{"formula": "ordered In₀.₂₅Ga₀.₅Al₀.₂₅P", "sg": "Pm", "case": "uniaxial [001] strain of +2%", "xc": "GW (G0W0@PBEsol)", "calculated Eg [eV]": 1.8}
{"formula": "SnGe", "sg": "P63/mmc", "xc": "DFT-PBE", "V/N [Å3/atom]": 25}
{"formula": "MgZnO2", "sg": "Pmn21", "case": "-1% biaxial strain in the (001) plane", "xc": "SevenNet-l3i5 (machine-learned potential)", "strain energy [meV atom⁻¹]": 1.075, "average in-plane stress (tensile positive) [GPa]": -1.339}
{"formula": "ordered Mg₀.₆Zn₀.₄O", "sg": "R3̄m", "case": "uniaxial [0001] strain of +3%", "xc": "rigid-ion Morse (force field)", "V/N [Å3/atom]": 9}
{"formula": "HFeSe₂", "sg": "Pnnm", "case": "(001) biaxial strain, ε = +2%", "xc": "DFT-PBE", "DOS near EF (about ±0.2 eV) [states/eV per atom]": 0.547, "spin polarisation in the vicinity of the Fermi level [%]": -23.95, "maximum local spin moment [μB]": 0.966, "strain energy [meV atom⁻¹]": 6.288, "average in-plane stress (tensile positive) [GPa]": 3.022}
{"formula": "AuAgS", "sg": "Cmcm", "xc": "DFT-PBEsol", "bulk modulus B [GPa]": 39}
{"formula": "Pb2HgS3", "sg": "P3m1", "xc": "MACE-MPA-0 (machine-learned potential)", "formation energy [eV atom⁻¹]": -0.3}
{"formula": "ordered Zr₀.₅Ti₀.₅O₂", "sg": "Pmn2₁", "case": "(001) biaxial strain, ε = -2%", "xc": "rigid-ion Morse (force field)", "V/N [Å3/atom]": 19}
{"formula": "CdAlInO₄", "sg": "R3m", "xc": "DFT-PBEsol", "lowest zone-center optical phonon frequency (negative if imaginary) [cm-1]": 68.43}
{"formula": "ordered Sn₀.₅Ge₀.₅Bi₂S₄", "sg": "C2/m", "xc": "rev-vdW-DF2", "mean first-shell distance at the S site [Å]": 2.851}
{"formula": "AlGa₂P₃", "sg": "Cc", "xc": "DFT-PBEsol", "shortest P–neighbor distance in the first coordination shell [Å]": 2.356, "maximum distance from P to its first-shell neighbors [Å]": 2.365}
{"formula": "kesterite-type SnHgCu₂Se₄", "xc": "SevenNet-l3i5 (machine-learned potential)", "formation energy [eV atom⁻¹]": -0.3}
{"formula": "Y2SSe2", "sg": "P-6m2", "case": "+2% biaxial strain in the (0001) plane", "xc": "PET-OMat-S (machine-learned potential)", "V/N [Å3/atom]": 31}
{"formula": "ordered Ga₀.₅Al₀.₅P", "sg": "Pmn2₁", "case": "(001) biaxial strain, ε = +1.5%", "xc": "DFT-PBEsol", "remark": "doubtful", "total (electronic + ionic) dielectric constant": 12}
{"formula": "PdPt₂Fe", "sg": "P4/mmm", "xc": "EAM (force field)", "remark": "not the ground state", "bulk modulus B [GPa]": 260}
{"formula": "T2-Mo₅B₂Si", "case": "(001) biaxial strain, ε = +2.4%", "xc": "MACE-MPA-0 (machine-learned potential)", "strain energy [meV atom⁻¹]": 20.79, "average in-plane stress (tensile positive) [GPa]": 10.41}
{"formula": "La2TiFeO6", "sg": "P4/mmm", "case": "at 5 GPa", "xc": "DFT-PBE", "remark": "doubtful", "maximum local spin moment [μB]": 1.440}
{"formula": "Bi₂Sn₆AuNi", "sg": "C2", "case": "(010) biaxial strain, ε = -2.25%", "xc": "PET-OMat-S (machine-learned potential)", "strain energy [meV atom⁻¹]": 7.931, "average in-plane stress (tensile positive) [GPa]": -2.195}
{"formula": "Co₃ZrB₂", "sg": "P6/mmm", "case": "uniaxial [112̄0] strain of +2%", "xc": "DFT-PBE", "remark": "doubtful", "strain energy [meV atom⁻¹]": 3.316}
{"formula": "Fe₂Ge₃", "sg": "P4̄c2", "case": "at the lattice parameters of Ru₂Ge₃", "xc": "TASK", "maximum local spin moment [μB]": 2.767}
{"formula": "GaSbSe₃", "case": "2D form, at the lattice parameters of InSbSe₃", "xc": "DFT-PBEsol", "workfunction [eV]": 5.4}
{"formula": "ordered NaMnP₀.₂₅As₀.₇₅", "sg": "Pmm2", "xc": "DFT-PBEsol", "DOS near EF (about ±0.4 eV) [states/eV per atom]": 0.588, "spin polarisation in the vicinity of the Fermi level [%]": -12.75, "maximum local spin moment [μB]": 1.702}
{"formula": "WMoO6", "sg": "P4/mmm", "xc": "DFT-PBE", "remark": "doubtful: it includes the strain energy of another functional's geometry", "formation energy [eV atom⁻¹]": -2.0}
{"formula": "ZrW2MoN4", "sg": "P2/m", "xc": "DFT-PBE", "DOS near EF (about ±0.2 eV) [states/eV per atom]": 0.409}